r2SCAN+rVV10 gives K2NaUTe4 (P2/m) a main component V_zz of the EFG tensor at Na of 0.153 ×10²¹ V/m², a Na-site field-gradient asymmetry parameter of 0.68, a Na NQCC (absolute value) of 0.385 MHz and a highest NQR transition frequency for Na of 0.206 MHz. DFT (r2SCAN) gives YCuMgSe3 (P21/m, no. 11) a main component V_zz of the EFG tensor at Y of -4.30 ×10²¹ V/m², an Y-site field-gradient asymmetry parameter of 0.92, a main component V_zz of the EFG tensor at Cu of -0.44 ×10²¹ V/m², a Cu-site field-gradient asymmetry parameter of 0.48, a Cu NQCC (absolute value) of 2.34 MHz and a highest NQR transition frequency for Cu of 1.21 MHz. DFT (r2SCAN) predicts that La2CoRh3As4 (P-4m2) has a main component V_zz of the EFG tensor at La of -0.91 ×10²¹ V/m², a La-site field-gradient asymmetry parameter of 0.35, a La NQCC (absolute value) of 4.52 MHz, a highest NQR transition frequency for La of 0.956 MHz, a main component V_zz of the EFG tensor at Co of -2.05 ×10²¹ V/m² and a Co-site field-gradient asymmetry parameter of 0.00. DFT (r2SCAN) predicts that Na3Li3In2F12 garnet has a main component V_zz of the EFG tensor at Na of -0.37 ×10²¹ V/m², a Na-site field-gradient asymmetry parameter of 0.65, a Na NQCC (absolute value) of 0.920 MHz, a highest NQR transition frequency for Na of 0.491 MHz, a main component V_zz of the EFG tensor at Li of -0.06 ×10²¹ V/m² and a Li-site field-gradient asymmetry parameter of 0.00.